{"compound": "rhombohedral Rb3ScBr6", "space_group": "R-3, no. 148", "method": "LAK", "calculated electronic band gap [eV]": 4.02}
{"compound": "trigonal GeSn6C", "space_group": "P3m1, no. 156", "method": "HSE12s", "calculated electronic band gap [eV]": 0.00}